Ru<sub>2</sub>ErP<sub>2</sub> (I4/mmm, No. 139) was studied in r2SCAN, where its ε″ (interband, 0.5 eV) equals 26, its ε″ (interband, 0.75 eV) equals 22, its ε″ (interband, 1 eV) equals 23, its ε″ (interband, 1.25 eV) equals 20, its ε″ (interband, 1.5 eV) equals 17 and its ε″ (interband, 2 eV) equals 14.
Within r2SCAN, monoclinic BaZnPuO<sub>5</sub> (#15) is found to have a VB1–VB2 splitting in the spin channel of the VBM of 0.02 eV.
rhombohedral Hf<sub>3</sub>VFe<sub>8</sub> (#160) was studied in r2SCAN (remark: metallic, and in good metals electrons carry most of the heat), where its B/G ratio equals 1.65, its speed of longitudinal sound waves equals 5.19 km s⁻¹, its transverse wave speed c<sub>T</sub> equals 3.01 km s⁻¹, its Debye sound velocity v<sub>D</sub> equals 3.34 km s⁻¹, its θ<sub>Debye</sub> equals 412 K and its amorphous limit of the lattice thermal conductivity equals 1.1 W m-1 K-1.
orthorhombic Ba<sub>8</sub>InGa<sub>2</sub> (#44) was studied in r2SCAN, where its EFG V<sub>zz</sub> (In) equals -7.32 ×10²¹ V/m², its EFG asymmetry parameter η at the In site equals 0.41, its In NQCC (absolute value) equals 137 MHz, its maximum indium nuclear quadrupole resonance (NQR) frequency equals 22.5 MHz, its EFG V<sub>zz</sub> (Ga) equals 3.26 ×10²¹ V/m² and its EFG asymmetry parameter η at the Ga site equals 0.61.
rhombohedral Y<sub>3</sub>Rh<sub>8</sub>In (#160) was studied in r2SCAN, where its bare intraband plasma frequency ħω_p equals 3.16 eV, its smallest eigenvalue of the unscreened plasma frequency tensor equals 2.90 eV, its lowest-energy plasmon equals 10.10 eV, its plasmonic quality factor −ε<sub>1</sub>/ε<sub>2</sub> at 633 nm equals 0.49, its total solar absorptance of an opaque surface equals 33 % and its visible light transmission (VLT) through a 10 nm film equals 19 %.
Ag2AuZn6 (C2/m) was studied in r2SCAN, where its mean net atomic charge of Ag from Bader analysis equals -0.39 e, its mean net atomic charge of Au from Bader analysis equals -0.77 e and its mean net atomic charge of Zn from Bader analysis equals 0.26 e.
trigonal LaH<sub>2</sub>I (#164) was studied in r²SCAN+rVV10 shifted to the HSE06 gap, where its n<sub>o</sub>(589 nm) equals 2.43 and its refractive index n<sub>c</sub> at 589 nm equals 2.39.
triclinic C<sub>19</sub>H<sub>20</sub>Ru (#2) was studied in r²SCAN+rVV10, where its hole mass along an axis tilted 6° from [101] equals 11 m0.
Within r²SCAN shifted to the HSE06 gap, rhombohedral Na<sub>4</sub>PrPu<sub>3</sub>S<sub>8</sub> (#166) is found to have a n<sub>o</sub>(589 nm) of 2.59 and a refractive index n<sub>c</sub> at 589 nm of 2.19.
tetragonal Sc<sub>5</sub>Mg<sub>2</sub>Co<sub>2</sub>Pd (#127) was studied in r2SCAN, where its average volume per atom equals 19.5 Å³/atom.
Within r2SCAN, tetragonal Zr<sub>2</sub>Cu<sub>2</sub>Sn (#127) is found to have an ε″ (interband, 0.5 eV) of 64, an ε″ (interband, 0.75 eV) of 42, an ε″ (interband, 1 eV) of 34, an ε″ (interband, 1.25 eV) of 29, an ε″ (interband, 1.5 eV) of 25 and an ε″ (interband, 2 eV) of 20.
Within r²SCAN+rVV10, monoclinic Y<sub>6</sub>Te<sub>5</sub>S (#12) is found to have a CIELAB lightness of 62, an a* value of 10, a CIE 1976 b* coordinate of 21 and a C* (CIELAB color) of 23.